First-principles data

r2SCAN+rVV10 run on HfSiO4 in non-crystalline form, reaction Hf-O + H2 → Hf-H + H-O of one molecule with one Hf-O bond, at one 2.07 Å bond picked as typical, with the attacked Hf bonded to 6 O, and the leaving O to 1 Si and 2 Hf at angles of 100° and 141° to the bond, at the transition state (remark: a learned potential made the glass; the attacked bond doesn't fully break) finished: distance of the departing oxygen atom from the attacked hafnium atom = 2.18 Å, distance from the molecule-derived attacking H to the attacked Hf site = 1.87 Å, interatomic distance between the reacting molecule's attacking H and the migrating H = 2.32 Å, internuclear distance r from the migrating H to the leaving-group O = 0.99 Å